r2SCAN with half a core hole gives an O atom (of a hydroxyl; neighbours Zn at 1.94 Å (which has 3 O), Zn at 2.01 Å (4 O), Zn at 2.15 Å (4 O); H at 0.994 Å; 0.99 Å from the defect) at interstitial H (charge +1; as a hydroxyl; nearest metals Zn at 2.4 Å, Zn at 2.5 Å, Zn at 2.5 Å, Zn at 2.6 Å and Ga at 2.8 Å) in amorphous In-Ga-Zn-O (In:Ga:Zn = 1:3:6) (broadened by 1 eV, energy scale aligned to the experimental peak of ZnO) (remark: not checked against measurements; a learned potential made the glass) an O K-edge absorption cross section at the 1st of 2 peaks of 0.87 Mb and an oxygen K-edge photoabsorption cross section at peak 2 of 2 of 1.69 Mb. HSE06 ΔSCF on r2SCAN geometries predicts that a Ga atom (with a share of the trapped electrons; neighbours O at 1.89, 1.91 and 1.94 Å; nearest metal Zn at 2.93 Å; 2.48 Å from the defect) at interstitial H (charge -1; as a hydroxyl; nearest metals Ga at 2.5 Å, In at 2.5 Å, In at 2.6 Å, In at 2.7 Å and Zn at 2.8 Å) in amorphous In-Ga-Zn oxide (In:Ga:Zn = 1:1:4) (remark: not checked against measurements; a learned potential made the glass; it may ionize in a larger cell; metals trap two of the electrons, and in HSE06 such forms are almost never as stable as charge +1; includes a lasting rearrangement of the glass; without the cell's charged background, about 0.2 eV higher per unit of positive charge) has a ΔBE(Ga 2p) relative to the Ga mean in the defect-free film of -1.37 eV.